Simulation summary

Calculations on InAl3Sb4 in Pmm2 with HISS yield a calculated minimum vertical band gap of 1.909 eV.
With DFT (r2SCAN), we obtain for WC-type niobium mononitride (P = 7.5 GPa) (remark: without LO-TO splitting) an ω_max(Γ) of 560 cm⁻¹.
Calculations on GeSi7 in P-4m2 (-4.5% uniaxial strain along [001]) with DFT (r2SCAN) yield a length of lattice vector a of 3.916 Å, a c-axis lattice parameter of 10.43 Å, a ρ of 2.795 g/cm^3, an average nearest-neighbor distance ⟨d_NN⟩ of 2.348 Å, a minimum distance from Ge to its nearest neighbors of 2.374 Å and a distance from germanium to the furthest atom in its first coordination sphere of 2.374 Å.
Calculations on Ca2Sn2SiP in P4mm (constrained to the Ca2Sn2AsP lattice) with DFT-PBEsol yield a ρ_0λ along c of 41.75 10⁻¹⁶ Ω m².
Calculations on In2Al2P3Sb in R3m with DFT (r2SCAN) yield a ΔE_f of -0.42 eV per atom.
Calculations on Mg2Cd3S4Se in Imm2 with PBEsol+U yield a calculated minimum vertical band gap of 1.520 eV.
With DFT-PBEsol, we obtain for Ti3InB4 in Pmmm a softest optical mode frequency at q = 0 (negative if unstable) of 137.1 cm⁻¹, an electron-phonon coupling constant λ of 0.289 and an electron mean free path λ (300 K) of 7.270 nm.
With r²SCAN+rVV10, we obtain for Cu2CrS4 in I-42m (P = 2 GPa) a softest optical mode frequency at q = 0 (negative if unstable) of 99.51 cm⁻¹.
Calculations on MnZnS2 in P-4m2 with DFT (LDA) yield a largest on-site spin moment of 3.809 μ_B, a reciprocal of the direction-averaged inverse hole effective mass of 1.423 m_0 and a largest normal-mode wavenumber at the simulation cell's Brillouin-zone center of 321.1 cm⁻¹.
With DFT (r2SCAN), we obtain for Hf2TaNbSiGe in C2/c a N(E) within ~0.4 eV of E_F of 0.446 states/eV per atom, a largest normal-mode wavenumber at the simulation cell's Brillouin-zone center of 360.9 cm⁻¹ and a Hf2TaNbGe2–Hf2TaNbSi2 mixing energy (Immm endmembers as reference) of 0.304 meV per atom.
With PET-OMat-S (machine-learned potential), we obtain for NaInTe2 in R-3m a ΔE_f of -0.54 eV per atom.
Calculations on Ta2RuN in P-6m2 with MS-PBEl yield a N(E) within ~0.2 eV of E_F of 0.876 states/eV per atom and a mean Fermi speed of 2.944 10⁵ m/s.